Simulation summary

At the r2SCAN+rVV10 level, a freestanding (010)-oriented Hf0.5Zr0.5O2 thin film 12 cation layers thick, cut from the ferroelectric orthorhombic Pca2_1 phase (c-axis polarization, alternating hafnium and zirconium planes, uncovered surfaces) (remark: not checked against measurements) shows an avg. bond length of surface O (CN = 2) of 1.98 Å, an average Bader charge of 2-fold coordinated surface O of -1.23 e, an avg. bond length of surface O (CN = 4) of 2.22 Å and an average Bader charge of 4-fold coordinated surface O of -1.37 e.
At the r2SCAN+rVV10 level, the reaction Si2H6(g) → Si2H5* + H* (dissociative adsorption) at the two atoms of one dimer (bare Si and bare Si) on clean Si0.25Ge0.75(001)-(2×1) at the in-plane lattice constant of Si (−3.0% strain) (2.36 nm² surface cell) (remark: one random arrangement of the alloy) shows a ZPE correction to the activation barrier, relative to the adsorbed state of -0.01 eV, a zero-point energy correction to the transition-state energy relative to the separated reactants of 0.01 eV, a zero-point vibrational energy (ZPVE) correction to the adsorption energy of the reactant before it reacts of 0.02 eV and a zero-point vibrational energy (ZPVE) correction to the reaction energy of the product relative to the separated reactants of 0.03 eV.
According to HSE, F-doped amorphous Ga-Zn-O (one F_O, Ga:Zn = 5:1) (at the oxygen site bound to gallium at 1.90 and 1.92 Å and to zinc at 2.01 and 2.12 Å prior to defect formation) (remark: a learned potential made the glass; not checked against measurements; one site in one model) has a transition level ε(+/-) measured down from the CBM of -0.13 eV.
According to HSE06 ΔSCF on r2SCAN geometries, N on O's site next to O on N's site in Si2N2O (Cmc21) (charge 0, atom: N with 2 Si at 1.59 to 1.63 Å, part of the defect) (remark: such values missed their lab check) has a N 1s core-level shift relative to the perfect crystal of -2.37 eV.
According to ωB97X-D3(BJ), the transition state of the gas-phase addition WOCl4 + BH3 → WH(BH2O)Cl4 (singlet path, step 2 of 2) has a magnitude of the imaginary wavenumber of 96 cm⁻¹ and a Hirshfeld charge of the first reactant fragment of -0.08 e.
At the r²SCAN level, fluorite CoSi2 Σ11 (113)[1-10] STGB containing B substituted for Si (1.07 at/nm² of solute) shows a minimum B-Si internuclear distance of 2.05 Å, a minimum B-Co internuclear distance of 2.10 Å and an additional expansion perpendicular to the boundary plane vs. the clean boundary of -0.05 Å.
According to B2GP-PLYP-D3(BJ)//ωB97X-D3(BJ), the gas-phase dissociation HOI → IO + H (remark: not checked against measurements) has a bond dissociation energy at 0 K of 4.15 eV.
According to harmonic transition-state theory on RPBE//rev-vdW-DF2, the reaction SiClI(a) → SiI(a) + Cl(a) on IrSi(011), Si termination, b < a < c axis convention (remark: an adsorbate has partly split) has a log10(k_rev/s⁻¹) at 300 °C, per site at unit coverages of 9.5.
At the rev-vdW-DF2 level, H/HfN(100) adlayer system with atomic H on the mixed Hf/N termination (surface cell area 1.03 nm²) (remark: the program warned about an electronic state) shows a Φ at 1.0 adsorbates per nm² of 3.29 eV, an average net Bader charge on each adsorbate at 1.0 nm^-2 of -0.60 e, a Φ at 3.9 adsorbates per nm² of 4.91 eV, an average net Bader charge on each adsorbate at 3.9 nm^-2 of -0.56 e, a Φ at 9.7 adsorbates per nm² of 4.67 eV and an average net Bader charge on each adsorbate at 9.7 nm^-2 of -0.51 e.
At the LAK + Landauer transport level, C interstitial at the asymmetric 22° (10 -9 -1 7)/(5 -11 6 7) grain boundary in hcp Ru (stability rank 96 (of 101 sites, from the most stable down) by ML interatomic potential, 0.84 solute atoms per nm² of area) (remark: the same calculation in r2SCAN missed its lab check on pure metals' clean boundaries) shows an increase in resistance-area product over the clean boundary of 0.054 fΩ m², an ASR (area-specific resistance) of 0.718 fΩ m², a mean electron reflectivity seen from the (10 -9 -1 7) grain of 52.8 %, a mean electron reflectivity seen from the (5 -11 6 7) grain of 53.9 % and a specific Landauer conductance (per unit area) of 0.7431 ×10¹⁵ S/m².
According to r²SCAN, amorphous indium zinc oxide (In:Zn = 5:1 in atomic ratio) with interstitial oxygen (charge 0, as a peroxide ion, with O bonded to In at 2.11 Å, In at 2.27 Å, and O bonded to Zn at 2.15 Å, In at 2.23 Å, In at 2.23 Å) (remark: a learned potential made the glass) has a r(O–O) of 1.464 Å, a highest harmonic LVM wavenumber of the defect in a rigid host of 898 cm⁻¹ and a ⟨q_Bader⟩ of those O atoms of -0.71 e.
According to ωB97M-V/SMD//B3LYP-D4 with no outer waters, the aqueous conversion of [Cr(HO2)(OH)(H2O)4]⁺ (octahedral, quartet, ligand bound by 1 O, protonated at O) to [Cr(O2)(H2O)4]⁺ (octahedral, quartet, ligand bound by 2 O) (balanced by liquid water; ligand, in any protonation state: peroxide) (remark: not checked against measurements) has a ΔG°(25 °C) of 5.6 kJ/mol.